monoclinic Pb₂SnHgTe₄ (P2/m) | DFT (PBEsol) | formation energy per atom -0.25 eV/atom
Co3Al2Si (P4/mmm), spins alternating (100) planes | DFT (PBEsol) | electronic density of states near the Fermi level (within about 0.4 eV) 0.600 states/eV per atom | maximum local spin moment 0.000 Bohr magnetons | E − E(FM start) 10.40 meV per Co atom
cubic Mg₄Hf₄Cu₃AgAu₄ (P4̄3m) | PET-MAD-S 1.6 (machine-learned potential) (remark: without LO-TO splitting) | highest phonon wavenumber at q = 0 (without LO–TO splitting) 264 cm^-1
tetragonal NpAsTe (P4/nmm), uniaxial strain ∥ [001]: +3%, transverse dimensions constant | DFT-LDA | electronic density of states near the Fermi level (within about 0.2 eV) 3.015 states/eV per atom | spin polarization ratio near the Fermi energy 93.48 % | maximum local spin moment 3.559 Bohr magnetons
NbV3O10 (P1), at 6 GPa | DFT (PBEsol) | calculated VBM–CBM gap 1.29 eV
tetragonal MnFe₂Pt (I4̄m2) | DFT-LDA (remark: not the ground state; doubtful) | mean atomic volume 11.5 Å³/atom
tetragonal Cu₄CoAl₅ (P4/mmm) | DFT (PBEsol) | mean atomic volume 12.6 Å³/atom
orthorhombic Ag₇Ni₂ (Fmmm) | PET-OMat-S (machine-learned potential) | formation energy per atom 0.13 eV/atom